When CoBe$_{3}$S$_{4}$ (Pmn2$_{1}$) is calculated with DFT-HSE06, the computed minimum vertical gap between the valence and conduction bands is 3.44 eV.
We ran DFT-HSE06 on SrAlGeO$_{6}$B (R$\bar{3}$) and found that its computed minimum vertical gap between the valence and conduction bands is 5.70 eV.